DFT results

C54 TiSi2 (Fddd), (001) surface, 4.3 Å film by r2SCAN => specific surface energy 1.92 J m-2
hexagonal TiCoSi (P-62m) by SCAN (remark: doubtful: it includes the strain energy of another functional's geometry) => E_form -0.76 eV/atom
ZrTaC2 (R-3m), (10-10) surface, 5.6 Å film by MACE-MPA-0 (machine-learned potential) => specific surface energy 3.32 J m-2
Ta (Im-3m) by r2SCAN+rVV10 => mean density of states in a window of roughly ±0.4 eV centred on E_F 1.245 states/eV per atom
trigonal Ga2AsSb(11-20) (P3m1), 6.3 Å thin film by SevenNet-l3i5 (machine-learned potential) => specific surface energy 0.41 J m-2
orthorhombic Si2CGe (Pmn21), Al_Si (3-fold site), 12.5% Al doping by PBEsol => lattice parameter a 3.324 Å, length of lattice vector b 7.184 Å, c-axis length 5.007 Å, ⟨d_NN⟩ (dopant site, 3-fold coordination) 2.040 Å, change in average atomic volume 1.122 %
Zn2SSe (R3m), Al substituting for Zn (next to 3 S and 1 Se), 1 in 14 by PBEsol => theoretical widest gap in the density of states around E_F 1.359 eV, theoretical occupied-unoccupied gap 0.000 eV
rhombohedral NaCrSe2 (R-3m), Cd_Na, 1 out of 7 by mBJ => net spin magnetisation per cell 22 Bohr magnetons, maximum local spin moment 3.002 Bohr magnetons
monoclinic VNi3Te8 (C2/m), 2D sheet, 2-layer-thick film by rVV10 => work function 4.79 eV
trigonal In2GaPAs2 (P3m1), neutral As_P, relative to the pure elements, supercell of 24 atoms by PBE+D4 (remark: doubtful: it includes the strain energy of another functional's geometry) => ΔE_f -0.03 eV
monoclinic Y2Sc3InN6 (Cm) by LDA => theoretical E_g 0.50 eV
beta-NaS(11-20), 4.5 Å thin film by PET-MAD-S 1.6+D3(BJ) (machine-learned potential) => specific surface energy 0.57 J m-2
monoclinic NaOH (P21/m) by r2SCAN+D4 (remark: doubtful: it includes the strain energy of another functional's geometry) => E_form -1.48 eV/atom [measured: NaOH (rhombic, Cmcm): formation enthalpy = -425 kJ/mol (298 K)]
tetragonal CoAgAl(100) (I4mm), 4.4 Å thin film by PBE => mean nearest-neighbour (NN) spacing 2.478 Å, geometric slab thickness excluding atomic radii 3.696 Å, shortest interatomic distance 2.213 Å
WMo3Te8 (Pmm2), I substituting for Te (site 3 of 4), 1 in 16 by rVV10 => theoretical widest gap in the density of states around E_F 0.530 eV, theoretical occupied-unoccupied gap 0.000 eV
monoclinic Ba2GeSe2TeS (Pm) by r2SCAN => mean Te NN distance 2.568 Å, mean S NN distance 2.223 Å